Simulation summary

Formula & Space group & System & Method & Remark & Result \\
\hline
amorphous oxide of Ga and Zn in the atomic ratio 1:5 & - & O atom (bonded to 1 Ga and 3 Zn at 1.82 to 2.07 Å), quenched structure 5, no defects & LAK on r2SCAN geometries & such values missed their lab check; a learned potential made the glass & quadrupole coupling C_Q of ¹⁷O -2.76 MHz \\
Th diffusion along the coincidence interface of Ir(111) with TiN(001) & - & 16:11 surface unit cells, twist angle 4.3°, in-plane strain in TiN of 3.6% and 0.3% & PBEsol & the same calculation in r2SCAN missed its lab check; an idealized interface & segregation energy from its most stable site in bulk Ir (negative if bound) -1.99 eV \\
niobium carbide (NbC) & No. 225 & Hf_Nb defect & r2SCAN & not checked against measurements & solution energy (against bulk Hf and bulk Nb) -0.96 eV \\
gallium phosphide (GaP) & - & (N_P + O_P) complex, charge +1, atom: O with 3 Ga at 2.01 Å, part of the defect & r2SCAN ΔSCF & such values missed their lab check; one k-point can split like atoms by about 0.3 eV & core-level O 1s binding-energy shift (relative to O on P's site at charge +1) -0.04 eV; initial-state part of the O 1s shift (relative to O on P's site at charge +1) -0.10 eV; final-state (screening) part of the O 1s shift (relative to O on P's site at charge +1) 0.06 eV \\
diamond-cubic Ge & Fd-3m & Pt on Ge's site, neutral & PBEsol (partly with r2SCAN force constants) + T-matrix & not checked against measurements; rough, as its electronic state depends on the k-points; the host's gap nearly or wholly closes in this functional; rough, as an atom is too loosely held to be harmonic; the force constants are rough & lowest resonant phonon-scattering frequency (sharp or broad, from the scattering phase shifts) 0.61 THz \\
monoclinic ZrO2 & P21/c & Cl on O's site next to Sc on Zr's site, charge -1, spin 1/2, on the O site with 3 Zr at a mean 2.09 Å, about C1 symmetry, nucleus: Zr with 7 O at 2.03 to 2.30 Å, 4.0 Å from the atom with the most spin & DD-PBE0 on HSE06 geometries & hardly checked against measurements for such a metal; much of the isotropic part may be the PAW potential's error; the isotropic part is numerically unsure by about 3 MHz; the orbital term is left out, and may be large; the isotropic part lacks core polarization & isotropic ⁹¹Zr hyperfine coupling a 4.86 MHz \\
clean (-111) face of HfO₂ in the monoclinic phase & - & Ti atom (in Cl3Ti; bonded to 3 Cl, and to 2 O of the surface) of the adsorbed product of the step TiCl3* → TiCl2* + Cl* (earlier: TiCl4 dissociates at its bond to Cl), coverage 0.76 × 10¹⁴ cm⁻² & PBEsol ΔSCF on r2SCAN+rVV10 geometries & its lab check passed, but had no case like this; its calibration, in a metal, may not carry over; the product may have lower forms; less sure, as electrons probably drifted into a level that the hole pulls down; less sure for a transition metal in a compound & core-level Ti 2p3/2 binding energy (from the vacuum level of the adsorbate-free surface, calibrated to one measured line) 462.66 eV \\
O vacancy with Mg in place of Hf beside it near the interface of amorphous HfO2 on amorphous In2O3 & - & in the amorphous In₂O₃, 0.6 Å away from interface 1 & r2SCAN & one site in one model; shallow levels aren't counted; a nearby site is lower; a lower state of another sort isn't counted & stable charge with the Fermi level at the VBM of amorphous In2O3 2 e; stable charge with the Fermi level at the CBM of amorphous In2O3 0.00 e \\
gaseous Sc(NHMe)3 & - & name: tris(methylamido)scandium & ωB97M-V//ωB97X-D3(BJ) & - & N 2p share of the orbital emptied by vertical ionization 81 %; H 1s share of the orbital emptied by vertical ionization 11 %; Sc 3d share of the orbital emptied by vertical ionization 4 %; root-mean-square radius of the orbital emptied by vertical ionization 1.7 Å \\
single Al adatom on monolayer WS₂ & - & - & transition-state theory on r2SCAN+rVV10 & this method missed its lab check on barriers & rate per path of hopping in the easiest direction (25 °C) 6.4e+09 s⁻¹; rate per path of hopping in the easiest direction (100 °C) 2.3e+10 s⁻¹; rate per path of hopping in the easiest direction (250 °C) 9.7e+10 s⁻¹ \\
Al,Gd-codoped polar orthorhombic (Pca2_1) Hf₀.₅Zr₀.₅O₂ with Al on 3.12% and Gd on 3.12% of the cation sites and compensating vacancies on 1.56% of the O sites & - & no applied stress, one quasirandom Hf₁₅Zr₁₅AlGdO₆₃ supercell, single-domain homogeneous reversal by way of the T phase (P4_2/nmc) & PBEsol & the same calculation in r2SCAN+rVV10 missed its lab check; real films switch at far lower fields & intrinsic coercive field from the path's steepest slope (forward) 9.7 MV/cm; intrinsic coercive field from the path's steepest slope (backward) 9.2 MV/cm \\
amorphous oxide of Ga and Zn in the atomic ratio 1:2 & - & O atom (bonded to 3 Zn; 3.44 Å from the defect) at interstitial H (charge -1; as a hydroxyl; nearest metals Zn at 2.4 Å, Ga at 2.6 Å, Zn at 2.6 Å, Ga at 2.6 Å and Zn at 3.0 Å) & HSE06 on r2SCAN geometries & such values missed their lab check; a learned potential made the glass; metals trap two of the electrons, and in HSE06 such forms are almost never as stable as charge +1 & quadrupole coupling C_Q of ¹⁷O 5.01 MHz \\